First-principles data

1. aqueous [Sn(SO4)(OH)(H2O)2]⁻, seesaw, singlet, ligand bound by 1 sulfuryl O; ligand, in any protonation state: sulfate: B3LYP-D4/C-PCM with 12 explicit outer waters mean r(Sn–O) to the ligand's sulfuryl O 2.256 Å, mean Sn–OH bond distance 2.107 Å, mean tin–oxygen distance for inner-sphere water ligands 2.558 Å, number of hydrogen bonds donated to outer-sphere water molecules 3, total number of HBs accepted from the outer solvating waters 8